Simulation summary

At the DFT-HSE06 level, Al3In3Sb2As4 (P3m1, No. 156) (under an applied pressure of 4 GPa) shows a volume of 26.2 Å³ per atom.

In experiments on Sc2S3 (Fddd), the band gap is 2.78 eV. At the DFT-HSE06 level, Sc2S3 (Immm) shows a computed band-gap energy of 2.03 eV.